Simulation summary

DD-PBE0 predicts that F on O's site in amorphous InGaZnO4 (at an O site originally bonded to Zn at 1.97 Å, In at 2.06 Å, In at 2.20 Å, In at 2.21 Å) (remark: a learned potential made the glass; not checked against measurements; one site in one model) has an energy of reaction of ½F2 with the oxygen vacancy of charge 0 to give a filled site of charge +1 (Fermi level at the bottom of the conduction band, negative if energetically favourable) of -3.14 eV and an energy of reaction of ½F2 with the oxygen vacancy of charge +2 to give a filled site of charge +1 (Fermi level at the bottom of the conduction band, negative if energetically favourable) of -4.47 eV.